Simulation summary

At the vdW-DF-C09 level, ZrIr2 (Cmmm) shows a mean density of states in a window of roughly ±0.2 eV centred on EF of 0.612 states/eV per atom.